First-principles data

[ωB97X-D3(BJ)] Ta(CH3)2(OH)Cl2 + H2O → Ta(CH3)(OH)2Cl2 + CH4 (gas-phase protonolysis): Ta–O internuclear separation for the new bond in the first-listed product = 1.89 Å, Ta-O Mayer BO (bond formed, product 1) = 1.21, Hirshfeld charge q(Ta) in the first product = 0.73 e, d(H–C) of the new bond in the second product = 1.10 Å, Mayer bond order between the newly bonded H and C atoms in the second product = 1.00